Calculations on a (101)-oriented slab of Mg₅PdAg₄ (~13 Å thick ({510} of the parent cubic lattice), outermost Ag replaced by Au) with r2SCAN yield a density of states within about 0.2 eV of the Fermi level of 0.299 states/eV per atom.
With DD-r2SCANH, we obtain for a neutral Th antisite on the Fe site in filled skutterudite ThFe₄P₁₂ (34-atom host supercell) a calculated widest gap near the Fermi level of 0.226 eV and a calculated gap between filled and empty levels of 0.226 eV.
With DD-RSH-CAM, we obtain for a neutral Pb vacancy in K2CdPbO4 [P2/m] (32-atom cell) (remark: doubtful) a calculated widest gap near the Fermi level of 1.664 eV.
Calculations on the (10-10) face of hexagonal CrIr₂ [P-62m, #189] (18.5 Å thick) with PBEsol yield a density of states within about 0.2 eV of the Fermi level of 1.023 states/eV per atom, a spin polarisation near the Fermi level of 7.77 % and a largest spin moment on one atom of 2.112 μB.
With PBEsol, we obtain for a neutral Zn vacancy (5-fold site) in La2PtZn3Ga4 [P-4m2] (40-atom cell, from the pure elements) a formation energy of 1.2 eV.
Calculations on tetragonal Ir₄CoAl₅ [P4/mmm, #123] with r2SCAN yield a volume of 13 Å³/atom.
Calculations on tetragonal CrFe₂Rh [I4/mmm, #139] with PET-OMat-S (machine-learned potential) (remark: without LO-TO splitting) yield a highest zone-center phonon of 242 cm-1.
Calculations on monoclinic ZrPtSe₃Te [Cm, #8] with BEEF-vdW yield a density of states within about 0.4 eV of the Fermi level of 0.248 states/eV per atom.